DFT results

InGaZnO4 (P2/m, #10), pair made of an Al-on-Ga substitution and an O interstitial, cation-ordered structure, total magnetic moment 1 μB for q = -1 and 0 μB for q = -2, metastable configuration at q = -2 by HISS (remark: one charge is never the lowest (negative U); the pair isn't bound at some charges; such values missed their lab check) → structural relaxation energy of the q = -1 state from the atomic positions of the q = -2 state 1.58 eV, structural relaxation energy of the q = -2 state from the atomic positions of the q = -1 state 2.11 eV